Task: estimate the LAK on r²SCAN geometries result for heavily tantalum-doped β-Ga2O3 (C2/m) with dopants occupying 4.17% of the gallium sites (1.6×10²¹ atoms/cm³) (ordered array of neutral impurities, 6 nearest-neighbor O, pure host's r2SCAN lattice, local symmetry Cs, spin-orbit coupling neglected) (remark: not checked against measurements).
Answer: band centre of the lowest spin-majority Ta d band within the conduction band, measured from the valence band maximum 3.41 eV, E_min(Ta d, majority spin, CB) − E_VBM 3.31 eV, top of the lowest tantalum d level, majority spin, in the conduction band, above the valence band edge 3.46 eV, filling fraction of the lowest majority-spin Ta d level resonant with the conduction band 100 % and PDOS weight on Ta of the lowest majority-spin Ta-d conduction-band level 77 %